HfSe2S in P21/m / QSGW / calculated E_g 1.3 eV
Zn2As2O7 in C2/m / r²SCAN / B_0 122 GPa
Al4Fe3Mn in P4/mmm / r²SCAN / volume per atom 13 Å^3/atom
Li3AuS2 in Ibam / r2SCAN+rVV10 / lowest formation energy of an A_B + B_A antisite defect pair 1.07 eV
cubic spinel Ga2ZnO4 / HSE06 / calculated E_g 4.4 eV
GaFeMgO4(110) surface in Imma / r2SCAN+U (remark: may be polar) / specific surface energy 1.5 J/m^2
Ca3SO6 in R-3 / r²SCAN / magnetic moment 0.0 μB per atom
Ga20La12O47Te in P1 / HSE06 / ΔE_f -2.5 eV atom⁻¹
GaAu8K4 in C2/m / r²SCAN / G 16 GPa / E-modulus 45 GPa
Rh2LaGe in Cmcm / r²SCAN / E_surf for the lowest-energy termination of the most easily formed face 0.98 J/m^2 / work function ϕ of the energetically favoured termination of the easiest-to-form crystal face 2.43 eV
TaZrSi in I4/mmm / PBEsol / G 65 GPa / E-modulus 173 GPa
Ga4CdSb4Se in Cm / r2SCAN+rVV10 / m*_DOS,e 0.04 m_0 / hole DOS mass 0.43 m_0 / minimum interband spacing to the next-higher band over near-edge electron states 1.28 eV / effective electron mass m_n* in the direction of lowest mass 0.04 m_0 / largest principal value of the conduction-band effective mass tensor 0.05 m_0 / energy separation between the CBM and the opposite-spin conduction band edge 0.00 eV